Calculated properties

Formula  Symmetry  Case  Functional  Result  experiment
SiC  Pmc2_1  -  DFT-r2SCAN  ΔH_f -0.27 eV per atom  SiC (phase not stated): formation enthalpy -65.3 kJ/mol (298 K)
CuIn3Se5  Pm  -  r2SCAN+rVV10  mass density 5.68 g/cc; decomposition energy ΔE_d (compound minus competing phases) 0 meV per atom; atomization energy per atom 3.46 eV per atom  -
TiNiPd2  Cmcm  -  DFT-r2SCAN  G 93 GPa; Young's modulus E 242 GPa  -
GeSiO4  C2  -  DFT-HSE06  calculated smallest direct band-gap energy E_g,dir 6.19 eV  -
Ge5O8(OH)4  P-1  -  DFT-HSE06  calculated smallest direct band-gap energy E_g,dir 4.12 eV  -
Rb2MnTeO6  P-3m1  -  r2SCAN+U  bulk modulus B_0 39 GPa  -
Ba6Ga2TeO12(001) slab  Fmmm  -  r2SCAN+rVV10  semilocal ionization energy 3.33 eV; electron affinity (semilocal DFT) 0.38 eV  -
Cd4TeS3  R3m  -  r2SCAN+rVV10  G 15 GPa; Young's modulus E 42 GPa  -
irarsite (IrAsS)  P2_13  -  DFT-HSE06  calculated smallest direct band-gap energy E_g,dir 2.93 eV; mass density 10.28 g/cc; decomposition energy ΔE_d (compound minus competing phases) 6 meV per atom  IrAsS (pyrite type, Pa-3): density 10.23 g/cm³ (298 K, X-ray density)
LaPa3N4(021) slab  Cmmm  -  DFT-r2SCAN  surface energy 1.49 J/m²  -
NaCaMnV2(PO4)3  C2/c  -  r2SCAN+U  G 49 GPa; Young's modulus E 128 GPa  -
Gd2Sn2O7  Fd-3m  (110) surface  DFT-r2SCAN  surface energy 2.04 J/m²  -
CaTi4O8(223) slab  P-1  -  r2SCAN+U+rVV10  surface energy 0.98 J/m²  -
MnP2  Pnnm  -  DFT-r2SCAN  mass density 4.77 g/cc; decomposition energy ΔE_d (compound minus competing phases) 46 meV per atom; atomization energy per atom 3.73 eV per atom; density of states at the Fermi level 0.31 per eV per atom  -
Na2Sc5S6  R-3m  -  r2SCAN+rVV10  G 21 GPa; Young's modulus E 56 GPa  -
Hf3Ti3C2N3  P1  dilute-limit Cu incorporation  DFT-r2SCAN  solution energy of Cu 2.70 eV; dissolution energy of copper at saturation 2.81 eV; ΔV per Cu atom 9.6 Å^3; ΔH_sol(saturation) − ΔH_sol(elemental reference) 0.11 eV  -